First-principles data

| Crystal | Symmetry | Case | Theory | DOS near E_F (about ±0.4 eV) [states/eV per atom] |
|---|---|---|---|---|
| Hf2Ti3N5 | R-3m, #166 | N-site C (next to 3 Hf and 3 Ti), 20% C | optB88-vdW | 0.352 |
| LiBSTe | Pmm2 | neutral B vacancy, 32-atom cell | PBE | 0.135 |
| SnGe2Si5 | P3m1, #156 | - | PBEsol | 0.116 |
| InAlAsSb | R3m | Ge substituting for Al, 1 in 7 | WC | 0.140 |
| HfZrN2 | P-6m2, #187 | - | rSCAN | 0.248 |
| Cu3Sn | P63/mmc | - | r²SCAN | 0.248 |
| CoSi2 | R-3m | Pt substituting for Co, under -1% of biaxial strain in the (111) plane, 1 in 8 | SCAN | 0.293 |
| YHf2Zr | Pmm2, #25 | - | PBE | 0.993 |